Simulation summary

compound & symmetry & case & theory & remark & result \\
\hline
rhombohedral Y2PTe & R-3m & V_P[0] center, 28-atom cell & r2SCAN+SOC & - & density of states N(E) averaged over approximately EF ± 0.4 eV 0.380 states/eV per atom \\
monoclinic TaW2MoS8 & Cm & Mo_W[0] center (site 2 of 2), 24-atom cell & GFN1-xTB (tight binding) & - & density of states N(E) averaged over approximately EF ± 0.4 eV 0.319 states/eV per atom \\
Mn2FeAs & F-43m & - & r²SCAN & doubtful & density of states N(E) averaged over approximately EF ± 0.4 eV 0.504 states/eV per atom; spin polarisation near the Fermi level 77.52 %; maximum spin magnetic moment on a single atom 3.009 μ_B \\
cubic Sc3InS & Pm-3m & V_Sc[0] center, 40-atom cell & r2SCAN+D3(BJ)-ATM & - & density of states N(E) averaged over approximately EF ± 0.4 eV 0.554 states/eV per atom \\